Calculated properties

| formula | case | theory | remark | decadic logarithm of the uptake rate ratio r(Cu(111))/r(AlN) at 150 °C | decadic logarithm of the uptake rate ratio r(Cu(111))/r(AlN) at 250 °C | decadic logarithm of the uptake rate ratio r(Cu(111))/r(AlN) at 350 °C |
|---|---|---|---|---|---|---|
| uncovered Cu(111) compared with a NH2/NH3 (3:1)-terminated AlN(0001) surface, one group per top Al atom | initial uptake of tetrakis(ethylmethylamido)hafnium with no inhibitor, gas-phase precursor at a pressure of 10 Pa | transition-state theory on r2SCAN+rVV10 (no better than guessing on published processes) | this method missed its lab check on sticking probabilities; first steps on ideal surfaces, not a film's selectivity; this approach missed its lab check on selectivity; uptake on Cu(111) may be too high | 8.9 | 8.9 | 8.8 |